Computed values

According to HSE06 on r²SCAN geometries, an In atom (bonded to 6 O; 3.89 Å from the defect) at an O vacancy holding one H (charge +1; as H on metal; the missing O was bonded to 2 In and 2 Ga; nearest metals Ga at 2.0 Å, In at 2.0 Å, In at 2.2 Å, Ga at 2.5 Å and Ga at 3.7 Å) in amorphous In-Ga oxide (In:Ga = 2:1) (remark: such values missed their lab check, which had only other elements; a learned potential made the glass) has a C_Q (e²qQ/h) of ¹¹⁵In of -160 MHz.